{"compound": "Σ49 (853)[-111] symmetric tilt grain boundary in bcc W", "method": "PBEsol + Landauer transport", "remark": "the same calculation in r2SCAN missed its lab check", "specific resistance [fΩ m²]": 1.17, "mean electron reflection probability [%]": 51.7, "Landauer conductance per area [×10¹⁵ S/m²]": 0.4430}
{"compound": "gas-phase reaction Si(OMe)3(OCH2CF3) → Si(OMe)3 + OCH2CF3", "method": "a collision-limit estimate on r2SCAN-D4//PBE0-D3(BJ)", "remark": "not checked against measurements", "log10 of an upper bound on the high-pressure rate constant in s⁻¹ (200 °C)": -33.9, "log10 of an upper bound on the high-pressure rate constant in s⁻¹ (300 °C)": -24.4, "log10 of an upper bound on the high-pressure rate constant in s⁻¹ (400 °C)": -17.7}
{"compound": "amorphous In-Ga-Zn oxide (In:Ga:Zn = 5:1:6)", "system": "Zn atom (bonded to 4 O; 2.96 Å from the defect) at an O vacancy (charge +2; the missing O was bonded to 1 In, 1 Ga and 2 Zn; nearest metals Zn at 2.0 Å, Ga at 2.1 Å, In at 2.3 Å, Zn at 2.8 Å and Zn at 3.0 Å)", "method": "r2SCAN", "remark": "such values missed their lab check; a learned potential made the glass", "quadrupole coupling C_Q of ⁶⁷Zn [MHz]": 20.6, "field-gradient asymmetry η": 0.62}
{"compound": "Bi replacing Al at the Σ5 [001](210) symmetrical tilt boundary of fcc Al", "system": "one Bi atom per 0.18 nm² of GB area, tension normal to the GB at 0 K, lateral lattice parameters fixed, 32-site bicrystal, minimum width 4.0 Å, GB spacing 15 Å", "method": "RPBE", "remark": "not checked against measurements", "change in the ideal tensile strength from the clean boundary's [%]": -48.1}